First-principles data

When ZrHf₂B₆ (space group P6/mmm) is calculated with LDA, the density of states within about 0.2 eV of the Fermi energy is 0.082 states/eV per atom.
We ran HSE06 on TaNbN (space group P4/nmm) and found that its density of states within about 0.2 eV of the Fermi energy is 0.412 states/eV per atom.